Simulation summary

compound	case	functional	Z*(Ce), mean [e]	Z*(Zr), mean [e]	Z*(O), mean [e]
ZrO$_{2}$ (tetragonal, P42/nmc) with [Ce] = 12.5% of cation sites and the dopants filling consecutive cation planes normal to the FE-phase a axis one by one	relaxed lattice, Zr$_{28}$Ce$_{4}$O$_{64}$ simulation cell	r²SCAN+rVV10	5.37	5.52	-2.75